Compound, System, Method, Remark, Mean size of the quadrupole coupling C_Q of ⁶⁷Zn (over all) [MHz], Mean size of the quadrupole coupling C_Q of ⁶⁷Zn (over the 3 bonded to 3 O) [MHz], Mean size of the quadrupole coupling C_Q of ⁶⁷Zn (over the 36 bonded to 4 O) [MHz], Mean size of the quadrupole coupling C_Q of ⁶⁷Zn (over the 3 bonded to 5 O) [MHz]
amorphous oxide with a metal composition of In:Ga:Zn = 1:3:6, "42 Zn atoms, pristine structure from quench run 8", HSE06 on r2SCAN geometries, such values missed their lab check; a learned potential made the glass, 24.3, 54.7, 22.0, 21.7